Task: estimate the HSE result for the S(N)–Cd(Ga) center in alpha-GaN (charge +1, spin 1/2, about C1 symmetry, nucleus: Ga with 4 N at 1.92 to 1.96 Å, 5.21 Å from the atom with the most spin) (remark: the isotropic part lacks core polarization).
Answer: isotropic hf interaction constant a of ⁶⁹Ga -27.0 MHz and ⁶⁹Ga anisotropic hyperfine parameter b (A∥ = a + 2b) 2.90 MHz

Q: What does PBEsol on HSE06 geometries give for Tc on Ga's site in beta-Ga2O3 (space group C2/m) (charge +3, spin 1/2, on the Ga site with 4 O at a mean 1.84 Å, about Cs symmetry, nucleus: Ga with 6 O at 1.90 to 2.23 Å, 3.55 Å from the atom with the most spin, mean of 2 alike) (remark: the isotropic part lacks core polarization)?
A: The isotropic hf interaction constant a of ⁶⁹Ga is 42.2 MHz and the ⁶⁹Ga anisotropic hyperfine parameter b (A∥ = a + 2b) is 2.67 MHz.